Calculated properties

r2SCAN molecular dynamics predicts that the recoil ejection of InBr from the surface of bare a-InGaZnO4 modified by 2:1 Br-for-O replacement (3.4/nm²) (single trajectory, 8.879 eV kick to the whole InBr group along the outward normal (3 In-O and 2 In-Br surface bonds, In 1.86 Å below the topmost atom), 1.16 nm² cell at 0 K, fragment taken as the kicked atoms with the ligands they carried, less any lost on the way) (remark: a learned potential made the glass) has a magnetization inside the outgoing fragment's atomic spheres at 197.04 fs of 0.20 Bohr magnetons, a magnetization inside the outgoing fragment's atomic spheres at 248.04 fs of 0.35 Bohr magnetons, a magnetization inside the outgoing fragment's atomic spheres at 305.03 fs of 0.45 Bohr magnetons, a magnetization inside the outgoing fragment's atomic spheres at 377.03 fs of 0.47 Bohr magnetons and a magnetization inside the outgoing fragment's atomic spheres at 440.03 fs of 0.44 Bohr magnetons.
harmonic transition-state theory on optB88-vdW//rev-vdW-DF2 predicts that the reaction Sc(Me-amd)Cp2* → Sc(Me-amd)(Cp)* + (Cp)* on Al/Sc-terminated Al3Sc(111) precovered with 2.5 CH3CH(CH2)CH3 per nm² (2.03 nm² cell, Me-amd: N,N'-dimethylacetamidinate) (remark: the same calculation in rev-vdW-DF2 missed its lab check on clean surfaces' barriers; the barrier may be far too high, as the path may not begin at the reactant's lowest pose; the barrier may be far too high, as the top wasn't joined to the reactant; no saddle, as the path falls straight to the products; may be too fast, as any rise to the separated fragments isn't counted) has a log10 kf(200 °C) in s⁻¹ of -1.3, a log10 kf(300 °C) in s⁻¹ of 1.1 and a log10 kf(400 °C) in s⁻¹ of 2.8.
HSE06 on r2SCAN geometries gives a Ga atom (bonded to 5 O at 1.84 to 2.31 Å) in non-crystalline In–Ga–Zn oxide with [In]:[Ga]:[Zn] = 2:3:1 (no defects, quench #8) (remark: such values missed their lab check; a learned potential made the glass) a quadrupole interaction constant C_Q of the ⁷¹Ga nucleus of -12.3 MHz.
HISS + one-dimensional multiphonon theory with HSE06 coupling gives the Au_Ga defect in beta-Ga2O3 (Ga site, CN = 6 (O), d_avg = 2.00 Å, M = 0 μB (q = 0), 1 μB (q = -1)) (remark: the host also self-traps holes; from an extrapolated curve; other routes probably dominate; such values missed their lab check badly, and real capture can be far faster) a σp (direct multiphonon, 300 K, q = -1) of 3e-24 cm².
r2SCAN with HSE06 band edges predicts that the Re_Al defect in Al8SbAs7 (space group F-43m, cubic) (ordered alloy, 16e Wyckoff site, As3Sb1 coordination, average bond length 2.49 Å, defect-favouring growth limit, μ_Re = -0.19 eV and μ_Al = -0.54 eV referenced to the pure elements) (remark: not checked against measurements) has an energy of formation for net charge +2 with the electron chemical potential at the VBM of 2.47 eV, an energy of formation for net charge +1 with the electron chemical potential at the VBM of 2.77 eV, an energy of formation for net charge 0 with the electron chemical potential at the VBM of 3.52 eV, an energy of formation for net charge -1 with the electron chemical potential at the VBM of 5.38 eV, an energy of formation for net charge -2 with the electron chemical potential at the VBM of 7.62 eV and a ΔHf (EF = E_VBM + Eg/2) of 3.52 eV.
r2SCAN ΔSCF predicts that the O atom (of those within 4 Å) whose 1s level changes most at interstitial H (charge -1) in non-crystalline In–Ga–Zn oxide with [In]:[Ga]:[Zn] = 3:1:1 (remark: not checked against measurements; a learned potential made the glass; some sites aren't minima in HSE06; some sites include a lasting rearrangement of the glass; most sites probably have a lower form) has a 1σ scatter in ΔEB(O 1s) over 32 sites of 0.40 eV.
rev-vdW-DF2//r2SCAN+rVV10 gives the removal of one surface atom as AlF3(g) on AlN (0001) slab carrying 0.75 F per top Al plus 4.0 adsorbed HF per nm² (periodic surface cell, 1.00 nm² in area) (remark: not checked against measurements; a rebuilt layer, which a real surface needn't reach; an upper bound; the polar slab has an unscreened field) an E_removal (easiest site found, any ligands from the surface) of 3.29 eV.
HSE predicts that K on Ga's site in wurtzite GaN (space group P63mc) (charge +1, spin 3/2, about Cs symmetry) (remark: a state with opposed spins is lower; the ground state is unsure) has a total spin-up minus spin-down population of the Ga atoms of -0.06 electrons, a total spin-up minus spin-down population of the K atoms of 0.11 electrons and a total spin-up minus spin-down population of the N atoms of 2.94 electrons.
GGA-PBEsol gives the band of the symmetric Hf-N stretch of N bonded to two C and Hf (mixed with the rock of CH3 bonded to N; symmetric N-C stretch of CH3 bonded to N; one mode per cell) at the reacting site after the step Ge-H* + Hf(NMe2)4 → Ge-Hf(NMe2)3* + HNMe2 on H–Ge(111) (one Ge–H bond per surface Ge) (computational cell 1.2 nm² in area) (remark: the product may have lower forms) an average length of the stretching bonds of 2.006 Å.
harmonic transition-state theory on RPBE//rev-vdW-DF2 gives the reaction CH2C(O)O* + O* → CHC(O)O* + OH* on the Pt(111) surface a 200 °C forward rate constant per site at unit coverages, log10(k/s⁻¹) of 3.9, a 300 °C forward rate constant per site at unit coverages, log10(k/s⁻¹) of 5.6, a 400 °C forward rate constant per site at unit coverages, log10(k/s⁻¹) of 6.8 and a log10(k_rev/s⁻¹) at 300 °C, per site at unit coverages of 2.3.
r2SCAN molecular dynamics gives the recoil ejection of Br from the surface of initially clean Al(110) with 17.8 Br atoms added per nm² (kick along the outward normal to the Br atom, which has 1 Br-Al bond to the surface and is outermost, 0.90 nm² cell at 0 K, one trajectory after a recoil of 5.424 eV, the departing fragment being the kicked atoms with any ligands that hung on them, less any that have broken away) a magnetization inside the outgoing fragment's atomic spheres at 168.86 fs of 0.10 Bohr magnetons, a magnetization inside the outgoing fragment's atomic spheres at 200.03 fs of 0.12 Bohr magnetons, a magnetization inside the outgoing fragment's atomic spheres at 261.52 fs of 0.00 Bohr magnetons and a magnetization inside the outgoing fragment's atomic spheres at 292.68 fs of 0.00 Bohr magnetons.
r2SCAN on r2SCAN+rVV10 geometries predicts that the reaction Si-O + H2S → Si-SH + H-O of one molecule with one Si-O bond in amorphous HfSiO4 (at one 1.6 Å bond picked for a low transition state, with the attacked Si bonded to 4 O, and the leaving O to 2 Si at an angle of 130° to the bond) (remark: the same calculation in r2SCAN+rVV10 missed its lab check on reaction energies; a learned potential made the glass; the search is unsure in glasses with a metal; the molecule splits at another bond first; the attacked bond doesn't fully break) has a net reaction energy E_rxn (reference: molecule in vacuum and empty glass matrix, negative values favorable) of 0.15 eV.